compound & system & functional & remark & result \\
\hline
NH$_2$/NH-terminated amorphous Si$_3$N$_4$ (4.3 NH$_2$/nm², 4.3 NH/nm²) & reaction [C4H11N]* + MoO2Cl2 → [C4H11N]·MoO2Cl2 at a full inhibitor layer of butylamine (bound by BuNH2 → C4H11N*; 1.7 per nm²), 1.16 nm² of surface per supercell & HSE06-D3(BJ)//r²SCAN+rVV10 & not checked against measurements; an unconfirmed saddle; its edge-sharing tetrahedra may be unusually reactive; one patch of a glass that a learned potential made; the slab has a lower form & E$_{TS}$ − E(separated reactants) -1.23 eV; surface reaction barrier starting from the adsorbed state 0.73 eV \\
a-Al$_2$O$_3$ with an OH site density of 7.2 sites/nm² & reaction O-[C3H9Si]* + MoCl5 → O-MoCl4* + [C3H9Si]Cl at a full inhibitor layer of (dimethylamino)trimethylsilane (bound by SiMe3(NMe2) + H* → SiC3H9* + C2H7N; 2.7 per nm²), 1.11 nm² of surface per supercell & optB88-vdW//r²SCAN+rVV10 & not checked against measurements; one patch of a glass that a learned potential made; the slab has a lower form & E$_{TS}$ − E(separated reactants) 0.58 eV; surface reaction barrier starting from the adsorbed state 1.47 eV; ΔE, separated reactants → adsorbed products -1.23 eV; overall energy change of reaction from isolated reactants to isolated products -0.53 eV \\
clean W(110) & reaction HfI4 → HfI4* (between the inhibitors) at a full inhibitor layer of pyridine (bound by pyridine → C5H4N* + ½ H2; 4.7 per nm²), less one molecule per cell,, 1.48 nm² of surface per supercell & optB88-vdW//r²SCAN+rVV10 & not checked against measurements; the inhibitors move aside, over an unknown barrier; the top may be a constrained point on the way into the layer & E$_{TS}$ − E(separated reactants) -0.77 eV; surface reaction barrier starting from the adsorbed state 0.25 eV \\
clean Ru(0001) & reaction AlMe3 → C3H8Al* + H* (by C-H scission; AlMe3 = trimethylaluminium) at a full inhibitor layer of aniline (bound by aniline → C6H6N* + ½ H2; 1.9 per nm²), 1.57 nm² of surface per supercell & r²SCAN+rVV10 & not checked against measurements; an unconfirmed saddle; other bonds change too & E$_{TS}$ − E(separated reactants) -1.27 eV; surface reaction barrier starting from the adsorbed state 0.29 eV; E$_{TS}$(inhibited) − E$_{TS}$(uninhibited), each at its best site 0.44 eV \\
a-SiO$_2$ with an OH site density of 4.1 sites/nm² & reaction [C7H17NO2Si]H* + MoO2Cl2 → [C7H17NO2Si]MoO2Cl* + HCl at a full inhibitor layer of (3-aminopropyl)triethoxysilane (bound by APTES + H* → SiC7H18NO2* + C2H6O; 1.4 per nm²), less one molecule per cell,, 1.45 nm² of surface per supercell & r²SCAN+rVV10 & not checked against measurements; one patch of a glass that a learned potential made; the slab has a lower form & E$_{TS}$ − E(separated reactants) 0.09 eV; surface reaction barrier starting from the adsorbed state 1.32 eV; ΔE, separated reactants → adsorbed products -0.01 eV; overall energy change of reaction from isolated reactants to isolated products 0.28 eV \\
a-HfO$_2$ with an OH site density of 6.7 sites/nm² & reaction [C6H6N]* + Hf(MeCp)2Me2 → Me* + [C6H6N]Hf(MeCp)2Me (Hf(MeCp)2Me2 = dimethylbis(methylcyclopentadienyl)hafnium) at a full inhibitor layer of aniline (bound by aniline + OH* → C6H6N* + H2O; 4.2 per nm²), 1.19 nm² of surface per supercell & optB88-vdW//r²SCAN+rVV10 & not checked against measurements; a higher saddle may lie on the way; from a constrained structure, not a true saddle; one patch of a glass that a learned potential made & E$_{TS}$ − E(separated reactants) 1.31 eV \\
clean TiN(100) surface & reaction [C4H3S]* + Ru(tmm)(CO)3 → [C4H3S]Ru(tmm)(CO)2* + CO (Ru(tmm)(CO)3 = tricarbonyl(trimethylenemethane)ruthenium) at a full inhibitor layer of thiophene (bound by thiophene → C4H3S* + ½ H2; 3.9 per nm²), less one molecule per cell,, 1.78 nm² of surface per supercell & optB88-vdW//r²SCAN+rVV10 & not checked against measurements; an unconfirmed saddle & E$_{TS}$ − E(separated reactants) 0.70 eV; surface reaction barrier starting from the adsorbed state 2.01 eV \\
clean Mo(110) & reaction [C6H5N]H* + ZnEt2 → [C6H5N]ZnEt* + C2H6 (ZnEt2 = diethylzinc) at a full inhibitor layer of aniline (bound by aniline → C6H6N* + ½ H2; 2.6 per nm²), 1.54 nm² of surface per supercell & r²SCAN+rVV10 & not checked against measurements & E$_{TS}$ − E(separated reactants) 0.76 eV; surface reaction barrier starting from the adsorbed state 1.41 eV; ΔE, separated reactants → adsorbed products -1.26 eV; overall energy change of reaction from isolated reactants to isolated products -0.98 eV \\
bare Cu(111) & reaction [C6H13S]* + Ru(tmm)(CO)3 → [C6H13S]Ru(tmm)(CO)2* + CO (Ru(tmm)(CO)3 = tricarbonyl(trimethylenemethane)ruthenium) at a full inhibitor layer of hexanethiol (bound by HexSH → C6H13S* + ½ H2; 6.1 per nm²), less one molecule per cell,, 1.48 nm² cell & rev-vdW-DF2//r²SCAN+rVV10 & not checked against measurements; a structure isn't fully relaxed; from a constrained structure, not a true saddle & E$_{TS}$ − E(separated reactants) 3.14 eV; surface reaction barrier starting from the adsorbed state 3.63 eV \\
borosilicate glass with an atomic ratio B:Si = 4:15 (modeled as Si$_{30}$B$_8$O$_{72}$) & reaction Si-O + H2O → Si-OH + H-O of one molecule with one Si-O bond, one bond selected for low E$_{TS}$, r = 1.62 Å, CN(attacked Si) = 4 O, CN(leaving O) = 2 Si, θ(Si–O–Si) = 149° & PBE0-D3(BJ) on r²SCAN+rVV10 geometries & barely checked against measurements; the glass is a bond-switching model; probably about 0.2 eV too low, to judge by coupled cluster on molecules & transition-state energy relative to the gas-phase molecule and pristine glass 0.71 eV; barrier to reaction from the molecule's energetically most favourable state beside the bond 0.80 eV \\
disordered RuO$_2$ layer on Ru(0001), with 3.8 OH per nm² (a model of ruthenium's native oxide) & reaction MoOCl4 → MoCl4* + O*, 1.57 nm² of surface per supercell & optB88-vdW//r²SCAN+rVV10 & r2SCAN+rVV10 missed its lab check on barriers; its electronic state is in doubt; one patch of a glass that a learned potential made; the reference surface relaxed to a lower form; the surface rearranged as it relaxed & E$_{TS}$ − E(separated reactants) -1.26 eV \\
a-SiOₓ (x = 1.75, Si$_{40}$O$_{70}$ model) & reaction Si-Si + H2O → Si-OH + H-Si of one molecule with one Si-Si bond, site-averaged over 3 representative bonds & rev-vdW-DF2 on r²SCAN+rVV10 geometries & barely checked against measurements; the glass is a bond-switching model; probably about 0.2 eV too low, to judge by coupled cluster on molecules; many such bonds gave no path & transition-state energy relative to the gas-phase molecule and pristine glass 1.72 eV; barrier to reaction from the molecule's energetically most favourable state beside the bond 1.92 eV \\
amorphous InGaZnO4 with 6.9 OH per nm² & reaction O-H* + HfCl4 → O-HfCl3* + HCl at a full inhibitor layer of (dimethylamino)trimethylsilane (bound by SiMe3(NMe2) + H* → SiC3H9* + C2H7N; 3.4 per nm²), 1.16 nm² cell & r²SCAN+rVV10 & not checked against measurements; from a constrained structure, not a true saddle; one patch of a glass that a learned potential made; the slab has a lower form; the true top may be higher & E$_{TS}$ − E(separated reactants) 1.23 eV; surface reaction barrier starting from the adsorbed state 1.61 eV; E$_{TS}$(inhibited) − E$_{TS}$(uninhibited), each at its best site 3.05 eV \\
a-TiO$_2$ with an OH site density of 4.1 sites/nm² & reaction Ru(tmm)(CO)3 → Ru(tmm)(CO)2* + CO (Ru(tmm)(CO)3 = tricarbonyl(trimethylenemethane)ruthenium) at a full inhibitor layer of aniline (bound by aniline + OH* → C6H6N* + H2O; 2.7 per nm²), less one molecule per cell,, 1.46 nm² of surface per supercell & rev-vdW-DF2//r²SCAN+rVV10 & not checked against measurements; an unconfirmed saddle; one patch of a glass that a learned potential made & E$_{TS}$ − E(separated reactants) 0.99 eV; surface reaction barrier starting from the adsorbed state 1.63 eV; E$_{TS}$(inhibited) − E$_{TS}$(uninhibited), each at its best site -0.07 eV \\
bare C54-TiSi2(001) & reaction MoCl5 → MoCl4* + Cl* at a full inhibitor layer of acetylacetone (enol) (bound by Hacac → C5H7O2* + H*; 2.6 per nm²), 1.57 nm² cell & optB88-vdW//r²SCAN+rVV10 & not checked against measurements; an unconfirmed saddle; its electronic state is in doubt; the inhibitors move aside, over an unknown barrier; the slab has a lower form & E$_{TS}$ − E(separated reactants) -2.14 eV; E$_{TS}$(inhibited) − E$_{TS}$(uninhibited), each at its best site 4.66 eV \\
bare Pnma-NiSi(010) (b < a, c) & reaction RuO4 → RuO3* + O*, 1.13 nm² of surface per supercell & RPBE//r²SCAN+rVV10 & r2SCAN+rVV10 missed its lab check on barriers; a higher saddle may lie on the way; a structure isn't fully relaxed; other bonds change too; the slab has a lower form & E$_{TS}$ − E(separated reactants) -5.07 eV; greatest barrier out of a local minimum on the reaction path 0.02 eV \\
amorphous Si2N2O & reaction Si-O + H2O → Si-OH + H-O of one molecule with one Si-O bond, at one 1.63 Å bond picked for a low transition state, with the attacked Si bonded to 3 O and 1 N, and the leaving O to 2 Si at an angle of 120° to the bond & rev-vdW-DF2 on r²SCAN+rVV10 geometries & barely checked against measurements; a learned potential made the glass; probably about 0.2 eV too low, to judge by coupled cluster on molecules; the attacked bond doesn't fully break & transition-state energy relative to the gas-phase molecule and pristine glass -0.05 eV; barrier to reaction from the molecule's energetically most favourable state beside the bond 0.55 eV \\
BPSG with an atomic ratio B:P:Si = 3:2:14 (modeled as Si$_{28}$B$_6$P$_4$O$_{75}$) & reaction P-O + HF → P-F + H-O of one molecule with one P-O bond, min. found across such bonds & PBE0-D3(BJ) on r²SCAN+rVV10 geometries & barely checked against measurements; the glass is a bond-switching model; probably about 0.2 eV too low, to judge by coupled cluster on molecules; the molecule may have easier ways to react; a higher saddle may lie on the way; the H passes by way of another atom & transition-state energy relative to the gas-phase molecule and pristine glass 0.50 eV \\
a-Ta$_2$O$_5$ with an OH site density of 4.7 sites/nm² & reaction MoCl5 → MoCl4* + Cl* at a full inhibitor layer of aniline (bound by aniline + OH* → C6H6N* + H2O; 3.9 per nm²), less one molecule per cell,, 1.27 nm² of surface per supercell & r²SCAN+rVV10 & not checked against measurements; an unconfirmed saddle; one patch of a glass that a learned potential made; the slab has a lower form & E$_{TS}$ − E(separated reactants) -0.42 eV \\
porous methylated silica glass (SiCOH) containing two CH3 groups per three Si (modeled by Si$_{27}$C$_{18}$O$_{45}$H$_{54}$) & reaction Si-CH3 + H2O → Si-OH + CH4 of one molecule with one Si-CH3 bond, one site picked for a low-lying TS, d(Si–C) = 1.83 Å, attacked Si bound to 3 O + 1 C, leaving C to 3 H + 1 Si, ∠Si–C–X = 110°, 110°, 112° & rev-vdW-DF2 on r²SCAN+rVV10 geometries & barely checked against measurements; the glass is a bond-switching model; probably about 0.2 eV too low, to judge by coupled cluster on molecules & transition-state energy relative to the gas-phase molecule and pristine glass 1.60 eV; barrier to reaction from the molecule's energetically most favourable state beside the bond 1.94 eV \\
amorphous SiOCN network in which 11% of the atoms are hydrogen (simulation cell Si$_{40}$O$_{40}$N$_{18}$C$_{10}$H$_{14}$) & reaction Si-N + HF → Si-F + H-N of one molecule with one Si-N bond, reaction at one 1.75 Å bond selected for a low product state, where the attacked Si has 2 O and 2 N ligands and the departing N binds 3 Si at 125° and 126° to that bond & rev-vdW-DF2 on r²SCAN+rVV10 geometries & barely checked against measurements; the glass is a bond-switching model; probably about 0.2 eV too low, to judge by coupled cluster on molecules & transition-state energy relative to the gas-phase molecule and pristine glass 0.49 eV; barrier to reaction from the molecule's energetically most favourable state beside the bond 0.89 eV \\
silicon-rich hydrogenated amorphous silicon nitride (SiN:H) with 13% H (modelled as Si52N56H16) & reaction Si-N + H2 → Si-H + H-N of one molecule with one Si-N bond, lowest found in a search over such bonds & r²SCAN on r²SCAN+rVV10 geometries & barely checked against measurements; the glass is a bond-switching model; probably about 0.2 eV too low, to judge by coupled cluster on molecules & transition-state energy relative to the gas-phase molecule and pristine glass 1.30 eV \\